When a nearest-neighbor C_N–Zr_Al pair in wurtzite AlN [P63mc] (charge -1, spin 1/2, about Cs symmetry, nucleus: Al with 4 N at 1.86 to 1.91 Å, 3.01 Å from the atom with the most spin) is calculated with DFT-HSE06 (remark: the isotropic part lacks core polarization), the isotropic ²⁷Al hyperfine coupling a is 27.9 MHz and the axial ²⁷Al hyperfine coupling b (A∥ = a + 2b) is -0.41 MHz.
We ran DFT-HSE06 on Hf on Al's site next to interstitial O in α-Al2O3 [R-3c] (charge 0, spin 1/2, about C1 symmetry, nucleus: Al with 7 O at 1.88 to 2.12 Å, 1.98 Å from the atom with the most spin) (remark: this charge is never the stable one; the isotropic part lacks core polarization) and found that its isotropic ²⁷Al hyperfine coupling a is -26.5 MHz and its axial ²⁷Al hyperfine coupling b (A∥ = a + 2b) is -0.82 MHz.